Calculated properties

The neutral H interstitial in triclinic InPtF6 (space group P-1, #2) (32-atom cell) was studied in DFT-PBEsol, where its D(E) averaged from about 0.4 eV below to about 0.4 eV above EF equals 0.216 states/eV per atom.
Within r2SCAN+D3(BJ), a substitutional vanadium impurity at the Ti site in tetragonal Ga4Nb2Ti (space group I4/mmm, #139) (1 in 4) is found to have a D(E) averaged from about 0.4 eV below to about 0.4 eV above EF of 0.395 states/eV per atom, a spin polarization around the Fermi energy of 8.09 %, a net spin magnetic moment per cell of 1.451 Bohr magnetons and a maximum site-projected spin moment of 2.338 Bohr magnetons.
A substitutional Re impurity at the Ta site in C40 TaSi2 (1 in 18) was studied in DFT-HSE06, where its D(E) averaged from about 0.4 eV below to about 0.4 eV above EF equals 0.237 states/eV per atom.
Within DFT-r2SCAN, a neutral Ag-on-Al antisite (next to 2 Ag and 10 Al) in Ag5Al7 (space group P2/m) (24-atom cell) is found to have a D(E) averaged from about 0.4 eV below to about 0.4 eV above EF of 0.311 states/eV per atom.
A substitutional vanadium impurity at the Nb site in tetragonal Zn3NbZr4 (space group P4/mmm, #123) (1 in 4) was studied in DFT-r2SCAN, where its D(E) averaged from about 0.4 eV below to about 0.4 eV above EF equals 0.767 states/eV per atom, its spin polarization around the Fermi energy equals -3.15 %, its net spin magnetic moment per cell equals 2.868 Bohr magnetons and its maximum site-projected spin moment equals 2.382 Bohr magnetons.
Within DFT-PBEsol, the neutral Zr self-interstitial in tetragonal Al8CoZr2 (space group P4/mmm, #123) (33-atom cell) is found to have a D(E) averaged from about 0.4 eV below to about 0.4 eV above EF of 0.418 states/eV per atom.
trigonal Ga6Nb12B5C (space group P-31m, #162) was studied in BEEF-vdW, where its D(E) averaged from about 0.4 eV below to about 0.4 eV above EF equals 0.336 states/eV per atom.
Within DFT-r2SCAN, a neutral Cu vacancy (next to 10 Cu and 2 Rh) in RhCu7 (space group Fm-3m) (32-atom cell) is found to have a D(E) averaged from about 0.4 eV below to about 0.4 eV above EF of 0.484 states/eV per atom.